compound; space group; theory; calculated Eg [eV]
Ca3Al2O6; R3c; r2SCAN; 4.62